When tetragonal Ga1 Mg1 Rh1 (I4mm) is calculated with r²SCAN, the V/N is 15.3 Å³/atom.

We ran r²SCAN+rVV10 on CsYCuBr6 (P1) and found that its V/N is 32.9 Å³/atom.

When CaNb2S4 (Pbcm) is calculated with r²SCAN, the V/N is 20.0 Å³/atom.

When orthorhombic Co1 P2 Sc3 (Pnma) is calculated with r²SCAN, the V/N is 16.7 Å³/atom.